Simulation summary

[DFT-HSE06] Cr3ReO8 (P-3m1) (remark: the magnetic order is undecided): largest atomic magnetic moment = 2.31 μB, volume magnetization μ0M = 0.00 T, energy gain of the FM state over the most stable alternative spin configuration = -27 meV per magnetic atom